DFT results

With r2SCAN meta-GGA, we obtain for hexagonal CaLaIn in P6_3/mmc a bulk modulus B of 40 GPa.
Calculations on rhombohedral Tl3AsSe3 (thallium arsenic selenide) in R3m with r2SCAN meta-GGA yield a density ρ of 7.28 g/cm3, an energy above the lowest-energy combination of other phases of 7 meV/atom and an atomization energy per atom of 2.77 eV atom⁻¹. Experimentally, it has a density of 7.83 g/cm³.
Calculations on hexagonal Hf2SiC in P6_3/mmc with r2SCAN meta-GGA yield a heat of formation of -0.85 eV atom⁻¹.
Calculations on the (113) surface of tetragonal SrCu6Si2 in P4/mmm with r2SCAN meta-GGA yield a workfunction of 3.80 eV.
Calculations on Y9In3O2 in P-3m1 with r2SCAN meta-GGA yield a volume per atom of 24.0 Å³ per atom.
With HSE06 hybrid DFT, we obtain for rhombohedral La7Ta3W4O30 in R3 a computed minimum direct band gap of 4.85 eV and a computed energy gap including spin-orbit interaction of 4.71 eV.
Calculations on monoclinic Ba7BeSn12O32 in Cm with r²SCANh yield a net magnetic moment μ of 0.00 μ_B/atom.
With r2SCAN meta-GGA, we obtain for the (112) surface of tetragonal ordered Ni3Ge0.5Si0.5 in P4/mmm (no spin) an E_surf of 1.99 J/m2.
Calculations on monoclinic AgPdF4 in C2/m with r2SCAN meta-GGA yield a density ρ of 5.45 g/cm3, an energy above the lowest-energy combination of other phases of 31 meV/atom and an atomization energy per atom of 3.15 eV atom⁻¹.
Calculations on tetragonal Hg2Cd2ZnSe5 in I-4m2 with HSEsol yield a computed band-gap energy of 0.70 eV.
With r2SCAN meta-GGA, we obtain for La3Mg5 in Cmmm a density ρ of 3.76 g/cm3, an energy above the lowest-energy combination of other phases of 66 meV/atom, an atomization energy per atom of 2.62 eV atom⁻¹ and a density of states at the Fermi energy of 0.81 per eV per atom.
Calculations on trigonal MgZn2P2 in P-3m1 with r2SCAN meta-GGA yield a density ρ of 4.17 g/cm3, an energy above the lowest-energy combination of other phases of -28 meV/atom and an atomization energy per atom of 2.77 eV atom⁻¹.
With r²SCAN+rVV10, we obtain for triclinic Ga15OsSe40 in P1 a density ρ of 5.10 g/cm3, an energy above the lowest-energy combination of other phases of 65 meV/atom and an atomization energy per atom of 3.31 eV atom⁻¹.
Calculations on orthorhombic NbPSe in Immm with GGA-PBEsol yield a weighted surface energy γ̄ (Wulff shape) of 0.71 J/m2, a percentage area of the main crystallographic form in the equilibrium habit of 62 %, a Wulff shape flatness of 1.74, an elongation ratio of the Wulff shape of 1.2, a Wulff shape sphericity Ψ of 0.80 and a formation energy of a 5 nm nanoparticle of -0.706 eV atom⁻¹.
Calculations on Pd4ZnAl3 in R-3m with RPBE yield a hydrogen adsorption energy calculated with the RPBE functional of 0.08 eV.
With vdW-DF3-opt2, we obtain for orthorhombic TiGeTe4 in Cmc2_1 a density ρ of 6.30 g/cm3 and an energy above the lowest-energy combination of other phases of 16 meV/atom.